First-principles data

| Compound | System | Functional | Remark | Result |
|---|---|---|---|---|
| a-SiO₂ substrate with 4.1 Si-CH₃ sites per square nanometre | reaction C-H* + RuO4 → C-(RuO4·H)*, 1.45 nm² supercell | optB88-vdW//r2SCAN+rVV10 | r2SCAN+rVV10 missed its lab check on barriers; may include the release of crowding strain; one patch of a glass that a learned potential made; the slab may have a lower form | transition-state energy (relative to the separated reactants) 0.75 eV |
| amorphous HfO₂ surface bearing 6.7 OH groups per nm² | reaction O-[C4H12NSi]* + Hf(MeCp)2Me(OMe) → O-Hf(MeCp)2(OMe)* + [C4H12NSi]Me (Hf(MeCp)2Me(OMe) = methoxo(methyl)bis(methylcyclopentadienyl)hafnium) at a full inhibitor layer of bis(dimethylamino)dimethylsilane (bound by SiMe2(NMe2)2 + H* → SiC4H12N* + C2H7N; 1.7 per nm²), less one molecule per cell,, 1.19 nm² supercell | optB88-vdW//r2SCAN+rVV10 | not checked against measurements; an unconfirmed saddle; one patch of a glass that a learned potential made; other bonds change too | transition-state energy (relative to the separated reactants) 1.35 eV; activation barrier (from the adsorbed state) 3.06 eV |
| bare TiN(100) | reaction SiH2I2 → SiH2I* + I* at a full inhibitor layer of aniline (bound by aniline → C6H6N* + ½ H2; 4.5 per nm²), less one molecule per cell,, 1.78 nm² cell | optB88-vdW//r2SCAN+rVV10 | not checked against measurements; an unconfirmed saddle | transition-state energy (relative to the separated reactants) -0.49 eV; activation barrier (from the adsorbed state) 0.41 eV |
| silicon-rich hydrogenated amorphous silicon nitride (SiN:H) with 13% H (modelled as Si52N56H16) | reaction Si-N + NH3 → Si-NH2 + H-N of one molecule with one Si-N bond, at one 1.78 Å bond picked as typical, with the attacked Si bonded to 3 N and 1 Si, and the leaving N to 3 Si at angles of 116° and 122° to the bond | PBE0-D3(BJ) on r2SCAN+rVV10 geometries | barely checked against measurements; the glass is a bond-switching model; probably about 0.2 eV too low, to judge by coupled cluster on molecules; the attacked bond doesn't fully break | transition-state energy (relative to the free gas and the empty glass) 1.81 eV; activation barrier (from the molecule's lowest state beside the bond) 2.45 eV |
| bare Cu(111) surface | reaction [C4H9S]* + HfCl4 → Cl* + [C4H9S]HfCl3 at a full inhibitor layer of butanethiol (bound by BuSH → C4H9S* + ½ H2; 6.1 per nm²), less one molecule per cell,, 1.48 nm² supercell | optB88-vdW//r2SCAN+rVV10 | not checked against measurements; from a constrained structure, not a true saddle; the products lie above the transition state; the top may be a constrained point on the way into the layer | transition-state energy (relative to the separated reactants) 0.31 eV |
| hydrogenated amorphous silicon carbonitride (SiCN:H) with 39% H (modelled as Si36N22C28H54) | reaction Si-CH3 + HCl → Si-Cl + CH4 of one molecule with one Si-CH3 bond, lowest found in a search over such bonds | rev-vdW-DF2 on r2SCAN+rVV10 geometries | barely checked against measurements; the glass is a bond-switching model; probably about 0.2 eV too low, to judge by coupled cluster on molecules; a higher saddle may lie on the way | transition-state energy (relative to the free gas and the empty glass) 0.58 eV |
| amorphous Si3N4 with 4.3 NH2 and 4.3 NH per nm² | reaction N-[C4H8O]* + Hf(OtBu)4 → N-Hf(OtBu)3* + [C4H8O]OtBu* (Hf(OtBu)4 = tetrakis(tert-butoxo)hafnium) at a full inhibitor layer of butanal (bound by butanal → C4H8O*; 0.9 per nm²), 1.16 nm² cell | optB88-vdW//r2SCAN+rVV10 | not checked against measurements; a higher saddle may lie on the way; an unconfirmed saddle; its edge-sharing tetrahedra may be unusually reactive; one patch of a glass that a learned potential made; the slab has a lower form | transition-state energy (relative to the separated reactants) 0.68 eV |
| bare Mo(110) surface | reaction Mo(PhEt)2 → Mo(PhEt)* + PhEt* (Mo(PhEt)2 = bis(ethylbenzene)molybdenum) at a full inhibitor layer of bis(dimethylamino)dimethylsilane (bound by SiMe2(NMe2)2 → SiC6H17N2* + ½ H2; 2.0 per nm²), 1.54 nm² supercell | rev-vdW-DF2//r2SCAN+rVV10 | not checked against measurements; a higher saddle may lie on the way; a structure isn't fully relaxed; from a constrained structure, not a true saddle; the inhibitors move aside, over an unknown barrier | transition-state energy (relative to the separated reactants) 3.23 eV; shift of the transition-state energy by the inhibitor (inhibited less uninhibited surface, each at its best site) 6.13 eV |
| Si₂N₂O in non-crystalline form | reaction Si-N + NH3 → Si-NH2 + H-N of one molecule with one Si-N bond, bond selected as typical, Si–N distance 1.72 Å, first shell of 4 N for the attacked Si and 3 Si for the leaving N, Si–N–Si angles involving the bond 118°, 128° | r2SCAN on r2SCAN+rVV10 geometries | barely checked against measurements; a learned potential made the glass; probably about 0.2 eV too low, to judge by coupled cluster on molecules; the attacked bond doesn't fully break | transition-state energy (relative to the free gas and the empty glass) 3.02 eV; activation barrier (from the molecule's lowest state beside the bond) 1.98 eV |
| mono-Cl-terminated Si(100)-(2×1) (one Cl bonded to each dimer atom) | etch step (*Ge)SiCl3 + Cl(g) → *Ge• + SiCl4(g) (Cl• breaking the last Si-Ge back bond, from the Si side; once the site has reacted with 2 Cl2; Ge in place of three of the site's Si neighbours), 1.18 nm² surface cell | r2SCAN+rVV10 | this method missed its lab check on barriers; a lower path may exist; includes the strain of a crowded layer; semilocal DFT tends to lower or remove radicals' barriers; without the halogen atom's spin-orbit coupling | transition-state energy (relative to the separated reactants) 0.07 eV |
| amorphous Al₂O₃ surface bearing 7.2 OH groups per nm² | reaction O-H* + MoCl5 → O-MoCl4* + HCl at a full inhibitor layer of pyrrole (bound by pyrrole + OH* → C4H4N* + H2O; 2.7 per nm²), less one molecule per cell,, 1.11 nm² supercell | HSE06-D3(BJ)//r2SCAN+rVV10 | not checked against measurements; an unconfirmed saddle; one patch of a glass that a learned potential made; the slab has a lower form | transition-state energy (relative to the separated reactants) -1.04 eV; shift of the transition-state energy by the inhibitor (inhibited less uninhibited surface, each at its best site) 0.40 eV |
| bare W(110) surface | reaction Ru(tmm)(CO)3 → Ru(tmm)(CO)2* + CO* (Ru(tmm)(CO)3 = tricarbonyl(trimethylenemethane)ruthenium) at a full inhibitor layer of acetic acid (bound by AcOH → C2H3O2* + ½ H2; 7.4 per nm²), 1.48 nm² supercell | rev-vdW-DF2//r2SCAN+rVV10 | not checked against measurements; from a constrained structure, not a true saddle | transition-state energy (relative to the separated reactants) 6.97 eV; activation barrier (from the adsorbed state) 7.28 eV; shift of the transition-state energy by the inhibitor (inhibited less uninhibited surface, each at its best site) 11.89 eV |
| hydroxylated m-ZrO₂(1̄11) surface (4.5 bridging OH/nm²) | reaction O-H* + HfCp2Me2 → O-Hf(C5H5)2Me* + CH4 (HfCp2Me2 = bis(cyclopentadienyl)dimethylhafnium), 1.33 nm² supercell | ωB97M-V//r2SCAN+rVV10 | r2SCAN+rVV10 missed its lab check on barriers | transition-state energy (relative to the separated reactants) -0.57 eV |
| amorphous SrTiO3 | reaction Ti-O + H2O → Ti-OH + H-O of one molecule with one Ti-O bond, at one 1.76 Å bond picked for a low transition state, with the attacked Ti bonded to 5 O, and the leaving O to 1 Ti and 2 Sr at angles of 96° and 141° to the bond | PBE0-D3(BJ) on r2SCAN+rVV10 geometries | barely checked against measurements; a learned potential made the glass; other bonds change too; probably about 0.2 eV too low, to judge by coupled cluster on molecules; the search is unsure in glasses with a metal; the attacked bond doesn't fully break | transition-state energy (relative to the free gas and the empty glass) -0.41 eV |
| amorphous Hf2Si2O5N2 | reaction Si-O + H2O → Si-OH + H-O of one molecule with one Si-O bond, at one 1.59 Å bond picked as typical, with the attacked Si bonded to 3 O and 1 N, and the leaving O to 2 Si at an angle of 171° to the bond | rev-vdW-DF2 on r2SCAN+rVV10 geometries | barely checked against measurements; a learned potential made the glass; other bonds change too; probably about 0.2 eV too low, to judge by coupled cluster on molecules; the search is unsure in glasses with a metal; the highest of 2 saddles; the attacked bond doesn't fully break; a higher saddle may lie on the way | transition-state energy (relative to the free gas and the empty glass) 1.04 eV |
| bare Ru(0001) surface | reaction Ru(EtCp)2 → C14H17Ru* + H* (by C-H scission; Ru(EtCp)2 = bis(ethylcyclopentadienyl)ruthenium) at a full inhibitor layer of butanoic acid (bound by nPrCOOH → C4H7O2* + ½ H2; 6.3 per nm²), less one molecule per cell,, 1.57 nm² supercell | optB88-vdW//r2SCAN+rVV10 | not checked against measurements; an unconfirmed saddle; the inhibitors move aside, over an unknown barrier | transition-state energy (relative to the separated reactants) 1.80 eV; activation barrier (from the adsorbed state) 2.50 eV; shift of the transition-state energy by the inhibitor (inhibited less uninhibited surface, each at its best site) 3.48 eV |